Calculated properties

At the PBE+D4 level, InGa3Se2S2 in P3m1 (-0.75% biaxial strain in the (0001) plane) shows a strain energy of 0.997 meV atom⁻¹ and a half-trace of the in-plane stress tensor (compression negative) of -0.879 GPa.
At the r2SCAN meta-GGA level, PtNiGe in I-4m2 (-2.25% biaxial strain in the (001) plane) shows an average DOS within approximately ±0.2 eV of the Fermi level of 0.355 states/eV per atom and an average band velocity magnitude at E_F of 8.214 10⁵ m/s.
At the HSE06@PBE level, Sn2GeSiO8 in C2, No. 5 (uniaxial strain ε = -3% along [100]) shows a theoretical bandgap energy of 4.4 eV.
At the PET-OMat-S (machine-learned potential) level, Cr3C in Pnma shows a V/N of 10 Å3/atom.